Simulation summary

Calculations on PuLiN₂ in I4₁/amd with r2SCAN yield a permittivity at 633 nm (ε1) of 6.6 and a permittivity at 633 nm (ε2) of 4.5. Calculations on Pt₅Ni₄ in I4/mmm with r2SCAN yield a permittivity at 633 nm (ε1) of -19 and a permittivity at 633 nm (ε2) of 26. Calculations on IrCoGe₄ in P4/mmm with r2SCAN yield a permittivity at 633 nm (ε1) of -3.3 and a permittivity at 633 nm (ε2) of 16. With r2SCAN, we obtain for AlAg₃La in I4mm a permittivity at 633 nm (ε1) of -11 and a permittivity at 633 nm (ε2) of 13. With r2SCAN, we obtain for Pt₃MgLa₂Ge₄ in P4̄m2 a permittivity at 633 nm (ε1) of 2.1 and a permittivity at 633 nm (ε2) of 12. Calculations on CsPb(CO3)2 in C2/c with r2SCAN yield a permittivity at 633 nm (ε1) of 3.0 and a permittivity at 633 nm (ε2) of 0.71. With r2SCAN, we obtain for Al₂La in P6₃/mmc a permittivity at 633 nm (ε1) of -4.3 and a permittivity at 633 nm (ε2) of 31. Calculations on CuAu2ZnGa in P21/m with r2SCAN yield a permittivity at 633 nm (ε1) of -18 and a permittivity at 633 nm (ε2) of 21. With r2SCAN, we obtain for Rh₇Ge in Fm3̄m a permittivity at 633 nm (ε1) of -26 and a permittivity at 633 nm (ε2) of 30. With r2SCAN, we obtain for SrRhGeN in P4/nmm a permittivity at 633 nm (ε1) of 6.3 and a permittivity at 633 nm (ε2) of 12. With r2SCAN, we obtain for RuCrNbTa in F4̄3m a permittivity at 633 nm (ε1) of -3.3 and a permittivity at 633 nm (ε2) of 50. With r2SCAN, we obtain for CuLaSi in Immm a permittivity at 633 nm (ε1) of 6.0 and a permittivity at 633 nm (ε2) of 14. With r2SCAN, we obtain for Pt₂CaGe in Cmcm a permittivity at 633 nm (ε1) of -2.6 and a permittivity at 633 nm (ε2) of 17. With r2SCAN, we obtain for InRhNb in Immm a permittivity at 633 nm (ε1) of -1.8 and a permittivity at 633 nm (ε2) of 26. With r2SCAN, we obtain for V₅SiC₂ in I4/mcm a permittivity at 633 nm (ε1) of 0.53 and a permittivity at 633 nm (ε2) of 27. With r2SCAN, we obtain for ScMgTi2N in P4/mmm a permittivity at 633 nm (ε1) of 2.4 and a permittivity at 633 nm (ε2) of 19. Calculations on SrGeP in P4/nmm with r2SCAN+rVV10 yield a permittivity at 633 nm (ε1) of 8.4 and a permittivity at 633 nm (ε2) of 10. With r2SCAN, we obtain for BaPdCu2Ga4 in R-3m a permittivity at 633 nm (ε1) of -1.1 and a permittivity at 633 nm (ε2) of 15. Calculations on Mg₂Sc in I4/mmm with r2SCAN yield a permittivity at 633 nm (ε1) of -4.3 and a permittivity at 633 nm (ε2) of 14. With r2SCAN, we obtain for Ir₆MnV in P4/mmm a permittivity at 633 nm (ε1) of -2.1 and a permittivity at 633 nm (ε2) of 47. With r2SCAN+rVV10, we obtain for ordered In₀.₇₅Ga₀.₂₅Te in I4̄2m a permittivity at 633 nm (ε1) of 21 and a permittivity at 633 nm (ε2) of 6.9. With r2SCAN, we obtain for CuPtTi in Cmcm a permittivity at 633 nm (ε1) of 9.2 and a permittivity at 633 nm (ε2) of 24. Calculations on Au₅Ag₆ in C2/m with r2SCAN yield a permittivity at 633 nm (ε1) of -14 and a permittivity at 633 nm (ε2) of 6.0. Calculations on Ru₆MoSc₅ in Immm with r2SCAN yield a permittivity at 633 nm (ε1) of 4.5 and a permittivity at 633 nm (ε2) of 24. Calculations on SnGaCuNiLa in P4/nmm with r2SCAN yield a permittivity at 633 nm (ε1) of -3.2 and a permittivity at 633 nm (ε2) of 14. With r2SCAN, we obtain for Zn₆Cu₆Zr in Immm a permittivity at 633 nm (ε1) of -13 and a permittivity at 633 nm (ε2) of 15. With r2SCAN, we obtain for ZrAs₂ in Pnma a permittivity at 633 nm (ε1) of 16 and a permittivity at 633 nm (ε2) of 20. With r2SCAN, we obtain for Zn₃Y₂Si in Pmc2₁ a permittivity at 633 nm (ε1) of -1.0 and a permittivity at 633 nm (ε2) of 21. Calculations on Al₅Zr₃ in Pmmm with r2SCAN yield a permittivity at 633 nm (ε1) of 2.7 and a permittivity at 633 nm (ε2) of 20. Calculations on GaMg₆Ca in Amm2 with r2SCAN yield a permittivity at 633 nm (ε1) of -26 and a permittivity at 633 nm (ε2) of 14. With r2SCAN, we obtain for Al₂LaBaGe in Cmcm a permittivity at 633 nm (ε1) of 7.7 and a permittivity at 633 nm (ε2) of 16. Calculations on Mg16GaAl12 in I-43m with r2SCAN yield a permittivity at 633 nm (ε1) of -40 and a permittivity at 633 nm (ε2) of 27.